Computed values

PET-MAD, on structures that it relaxed and DFT didn't gives the (001) surface plane of Ag3Sb [Pmmn] (remark: on (001), next to Ag) an energy barrier for dissociating gaseous H2 on the surface from a machine learning force field (MLFF), with structures optimised by the same model of 1.30 eV, an energy of the H2 dissociation transition state, optimised and evaluated with a machine-learned interatomic potential of 1.30 eV and a co-adsorption energy of neighbouring H2 fragments from a machine-learning interatomic potential at its own optimised geometries of 1.10 eV.